1. gas-phase reaction [GaCl2I]2 → 2 GaCl2I: r2SCAN-D4//PBE0-D3(BJ) dissociation enthalpy at 298 K 91.1 kJ/mol
2. gas-phase reaction [ZnMe(NEt2)]2 → 2 ZnMe(NEt2): ωB97M(2)//PBE0-D3(BJ) (remark: not checked against measurements) dissociation enthalpy at 298 K 121.8 kJ/mol
3. gas-phase reaction [In(OEt)]2 → 2 In(OEt): ωB97M-V//PBE0-D3(BJ) (remark: not checked against measurements) dissociation enthalpy at 298 K 157.8 kJ/mol, Gibbs energy of reaction at 298 K and 1 bar 104 kJ/mol, Gibbs energy of reaction at 500 K and 1 bar 66 kJ/mol, Gibbs energy of reaction at 700 K and 1 bar 29 kJ/mol
4. gas-phase reaction [Ga(OH)]2 → 2 Ga(OH): r2SCAN-D4//PBE0-D3(BJ) (remark: not checked against measurements) dissociation enthalpy at 298 K 120.2 kJ/mol
5. the gas-phase reaction Al2(N(CH3)2)6 → 2 Al(N(CH3)2)3: r2SCAN+rVV10//PBE0-D3(BJ) (remark: not checked against measurements) dissociation enthalpy at 298 K 196.7 kJ/mol
6. gas-phase reaction [HfPh4]2 → 2 HfPh4: ωB97M(2)//PBE0-D3(BJ) (remark: not checked against measurements) dissociation enthalpy at 298 K 117.1 kJ/mol
7. gas-phase reaction Sc2Cp4Cl2 → 2 ScCp2Cl: ωB97M-V//PBE0-D3(BJ) (remark: not checked against measurements) dissociation enthalpy at 298 K 165.5 kJ/mol
8. gas-phase reaction Ru2O2F8 → 2 RuOF4: PBE0-D3(BJ) (remark: not checked against measurements) dissociation enthalpy at 298 K 14.5 kJ/mol, reaction entropy at 298 K and 1 bar 135 J/(mol K)